With r²SCAN, we obtain for In3La3NiPt2 in P-62m (remark: metallic, and in good metals electrons carry most of the heat) an electronic thermal conductivity by Wiedemann Franz at 300 K of 9.4 W/(m K), a bulk over shear modulus of 2.80, a longitudinal sound speed of 3.67 km/s, a transverse sound speed of 1.80 km/s, a mean sound speed of 2.03 km/s, a Debye temperature of 211 K and a minimum lattice thermal conductivity of 0.49 W/(m K).

With r²SCAN, we obtain for Sc2HfAg in P4/mmm (remark: metallic, and in good metals electrons carry most of the heat) an electronic thermal conductivity by Wiedemann Franz at 300 K of 18 W/(m K), a bulk over shear modulus of 2.12, a longitudinal sound speed of 4.25 km/s, a transverse sound speed of 2.28 km/s, a mean sound speed of 2.55 km/s, a Debye temperature of 273 K and a minimum lattice thermal conductivity of 0.63 W/(m K).